formula	symmetry	functional	relative total energy (Pmn21 phase taken as zero) [meV atom⁻¹]
BeZnSe2 (beryllium zinc selenide)	Pmc2_1	r2SCAN	2.94